Computed values

r2SCAN meta-GGA predicts that an O atom (bonded to 3 In and 1 Ga; 3.61 Å from the defect) at an O vacancy holding one H (charge +1; as H on metal; the missing O was bonded to 1 In and 3 Zn; nearest metals Zn at 1.9 Å, Zn at 2.0 Å, In at 2.0 Å, Zn at 2.8 Å and Zn at 3.3 Å) in amorphous-phase InGaZnO$_{4}$ (remark: such values missed their lab check; a learned potential made the glass; includes a lasting rearrangement of the glass) has a ¹⁷O QCC (C_Q) of -1.60 MHz and an EFG asymmetry parameter η of 0.04.